Q: What does HSE06+D3(BJ) give for triclinic C20H10N4O2 [P-1] (remark: doubtful: it includes the strain energy of another functional's geometry)?
A: The formation energy per atom is 0.0 eV atom⁻¹.

Q: What does DFT (LDA) give for Cs3RbIr2Cl2Br10 [Pmm2] (at 4 GPa)?
A: The electronic density of states near the Fermi level (within about 0.4 eV) is 0.731 states/eV per atom.

Q: What does TM give for hexagonal PtAl3 [P6_3/mmc]?
A: The V/N is 16 Å3/atom.

Task: estimate the DFT-HSE06 result for orthorhombic HfCoGa2 [Cmcm] (biaxially strained by +1% in the (100) plane).
Answer: calculated band gap 0.0 eV